Compound, Symmetry, Theory, Remark, Result
TaN, P-62m, rev-vdW-DF2, -, density of electronic states g(E) within roughly 0.4 eV on either side of the Fermi level 0.103 states/eV per atom
BAlAsSb, R3m, PBE+rVV10L, doubtful: it includes the strain energy of another functional's geometry, ΔHf 0.05 eV/atom